Computed values

[PBEsol+U] 3R-CuInO2, under biaxial strain of -3% in the (0001) plane, other dimensions fixed: computed smallest direct gap = 1.564 eV
[r²SCAN] stannite-type Cu2ZnGeTe4, uniaxial [001] strain of +3% (remark: without LO-TO splitting): highest zone-center phonon frequency = 221 cm⁻¹
[r²SCAN+D3(BJ)] Nb3VC2 [P3m1] (remark: doubtful: the cell is unstable against strain in DFT): bulk modulus = 235 GPa
[PBE+D3(BJ)] V2SSe2 [P-3m1], under 3 GPa: net magnetic moment = 0.00 μB per atom
[PET-OMAD-S+D3(BJ) (machine-learned potential)] Ag3AuI4 [P3m1]: volume = 28.2 Å³ per atom
[HSE06] In3SbS2Se4 [Cm], +1.5% uniaxial strain along [100]: computed band gap = 0.97 eV
[PBEsol] In4PSb3 [P3m1], +1.6% (0001) biaxial strain: strain normal to the (0001) plane = -0.873 %
[PET-OMAD-S (machine-learned potential)] CrB-type HfAl [Cmcm], under 5 GPa: volume = 17.8 Å³ per atom
[r²SCAN] In2AlP3 [I-4m2] (remark: doubtful: it includes the strain energy of another functional's geometry): formation energy = -0.48 eV per atom
[PBE] quartz (SiO2) [P3_121], uniaxial [0001] strain of +1%: energy relative to the unstrained cell = 0.400 meV/atom, uniaxial stress, positive in tension = 1.013 GPa
[r²SCAN] Cd3HgSTe3 [Pm]: formation energy = -0.47 eV per atom
[PET-OMat-S (machine-learned potential)] Ta4CrC5 [R-3m], -1.5% biaxial strain in the (10-10) plane: energy relative to the unstrained cell = 8.181 meV/atom, mean in-plane stress, positive in tension = -8.417 GPa